Calculated properties

crystal & system & functional & remark & E(σ_max) for electron-impact ionization [eV] \\
\hline
gaseous BeCl2 & name: beryllium dichloride & binary-encounter-Bethe (BEB) theory on G0W0 levels//ωB97X-D3(BJ) & not checked against measurements & 68 \\
gaseous SnCl2(OMe) & name: dichloro(methoxo)tin & binary-encounter-Bethe (BEB) theory on G0W0 levels//ωB97X-D3(BJ) & not checked against measurements & 70 \\
gaseous SO2Br2 & name: dibromodioxosulfur & binary-encounter-Bethe (BEB) theory on G0W0 levels//ωB97X-D3(BJ) & not checked against measurements & 76 \\